{"formula": "Y3Mg3CuAgAl", "sg": "P-6", "xc": "r²SCAN", "electrons per atom (filled shells, Y 4d)": 2.3, "band centre from the Fermi level (filled shells, Y 4d) [eV]": -1.48, "electrons per atom (filled shells, Cu 3d)": 9.8, "band centre from the Fermi level (filled shells, Cu 3d) [eV]": -3.04, "electrons per atom (filled shells, Ag 4d)": 9.7, "band centre from the Fermi level (filled shells, Ag 4d) [eV]": -5.29}
{"formula": "Nb3O5", "sg": "Cc", "xc": "r²SCAN", "distance to the next valence band of its spin [eV]": 0.00}
{"formula": "Pd₉Bi₂Sb", "sg": "P4/mmm, no. 123", "xc": "r²SCAN", "resistivity times mean free path along worst axis [×10⁻¹⁶ Ω m²]": 12.9}
{"formula": "InTi₄S₈", "sg": "F4̄3m, no. 216", "xc": "r²SCAN", "net magnetic moment [μB per atom]": 0.00}